First-principles data

vacancy-ordered double perovskite SnCs<sub>2</sub>Cl<sub>6</sub>, neutral vacant Cl site, 36-atom cell, from the pure elements by r²SCAN+rVV10 (remark: doubtful: it includes the strain energy of another functional's geometry) -> defect formation energy 2.70 eV
monoclinic AlB<sub>5</sub>N<sub>6</sub> in Cm, #8, neutral O interstitial, 36-atom cell, from the pure elements by SevenNet-0 (machine-learned potential) (remark: doubtful: it includes the strain energy of another functional's geometry) -> defect formation energy 0.31 eV
Co3NiSi8 in Pm-3m, neutral Ni-on-Co antisite, 24-atom cell, from the pure elements by rSCAN (remark: doubtful: it includes the strain energy of another functional's geometry) -> defect formation energy -0.03 eV
monoclinic Mg<sub>4</sub>CdS<sub>5</sub> in Cm, #8, neutral vacant Mg site (site 2 of 4), 30-atom cell, from the pure elements by DFT-PBEsol -> defect formation energy 6.22 eV
4H-ZnS, neutral vacant S site (site 2 of 2), under +1.6% of biaxial strain in the (0001) plane, 32-atom cell, Zn-rich by DFT-PBEsol -> defect formation energy 2.20 eV
monoclinic Ge<sub>6</sub>Si in C2/m, #12, neutral vacant Ge site (site 2 of 6), 56-atom cell, Ge-rich by revPBE (remark: doubtful: it includes the strain energy of another functional's geometry) -> defect formation energy 1.57 eV
CdZn2In2O6 in R3m, neutral Zn-on-In antisite (5-fold site), 44-atom cell, from the pure elements by DFT-PBE -> defect formation energy 1.12 eV
rhombohedral AlGaSc<sub>2</sub>O<sub>6</sub> in R3, #146, neutral Al self-interstitial, 40-atom cell, from the pure elements by DFT-PBE (remark: doubtful: it includes the strain energy of another functional's geometry) -> defect formation energy 4.36 eV